Simulation summary

| Crystal | Space group | Functional | Volume [Å³ per atom] |
|---|---|---|---|
| Ca2Y3ScO8 | Cm | MACE-MPA-0 (machine-learned potential) | 13.9 |